Computed values

According to r²SCAN, La2AsO2 (P42/mnm) (no spin) has a volume per atom of 23 Å^3/atom.
At the r²SCAN level, K2CuH3 (P21/c) shows a volume per atom of 18 Å^3/atom.